Computed values

Crystal	Space group	Case	Method	Remark	Result
PbZnSeTe	-	isolated sheet, two monolayers stacked with a 180° twist, selenium above tellurium	r2SCAN+D3(BJ)	-	calculated smallest direct gap 1.377 eV
Zr2Pd4ZnGa	P-6m2	2/2 superlattice	PET-OMAD-S (machine-learned potential)	-	volume 16.7 Å³ per atom
Ti6GeSb	Amm2	1/1 superlattice	r2SCAN	-	volume 16.8 Å³ per atom
chromium diarsenide	P6_3/mmc	-	PBEsol	-	formation energy -0.05 eV per atom
CaScCuSe3	P21/m	-	HSE06	-	lattice constant a 7.976 Å; lattice constant b 3.902 Å; lattice constant c 8.815 Å; density 4.811 g/cm³; mean distance to the nearest neighbour 2.628 Å; β of the conventional cell 104.1 °
cesium manganese bromide	P6_3/mmc	-	r2SCAN+rVV10	not the ground state	calculated band gap 2.12 eV
Sr2LiAgIn4Sn2	Amm2	1/1 superlattice	r2SCAN	-	mean distance from Li to its 5 nearest neighbours 2.770 Å
Zr4C3S	Cmmm	-	r2SCAN	-	formation energy -1.22 eV per atom
TiCo3	I4/mmm	-	MGGAC	doubtful	density of states within about 0.4 eV of the Fermi level 0.577 states/eV per atom; spin polarisation near the Fermi level -59.08 %; largest spin moment on one atom 1.584 μB
HfTiNb4	C2/m	2/2 superlattice	PET-OMat-S (machine-learned potential)	-	bulk modulus 133 GPa
Ta3Ti3Ge2	R32	1/1 superlattice	PET-MAD-S 1.6 (machine-learned potential)	-	formation energy -0.34 eV per atom
YLuBiO2	Cmmm	1/1 superlattice	mBEEF	-	refractive index at 193 nm 1.367; extinction coefficient at 193 nm 1.326